Simulation summary

formula	system	theory	remark	core-level Ga 2p3/2 binding energy (from the vacuum level of the adsorbate-free surface, calibrated to one measured line) [eV]
bare β-Ga2O3 (010) surface	surface Ga atom (bonded to 5 O; 1.7 Å below the adsorbate-free surface's top heavy atom) beside reacted SiHMe3 (split into C3H9Si (on O) and H (on Ga)), coverage 0.73 per nm²	HSE06 ΔSCF on r2SCAN+rVV10 geometries	its lab check passed, but had no case like this; the surface is metastable, as it has a lower form; its calibration, in a metal, may not carry over; other products may be lower	1123.27